CaCo3Si2 (space group Imma) by r2SCAN => signed spin polarisation of the current (majority +, minority −) 0.00 %, smallest unscreened plasma frequency for any polarisation direction 1.51 eV, ħω_p (largest principal component) 3.34 eV, ρ_0λ 26.4 10⁻¹⁶ Ω m², resistivity–mean free path product along the most favorable axis 13.8 10⁻¹⁶ Ω m², highest ρλ among the transport axes 49.0 10⁻¹⁶ Ω m²
Sn3Sr9O2 (space group P-3m1, no. 164) by r²SCAN+rVV10 => calculated band gap E_g 0.1 eV
Sr2PoO (space group R-3m, no. 166) by r2SCAN => high-frequency dielectric constant ε_∞ (r2SCAN) 5.90
Ta4SiTe4 (space group Pbam, no. 55) by r²SCAN+rVV10 => bulk modulus B 31 GPa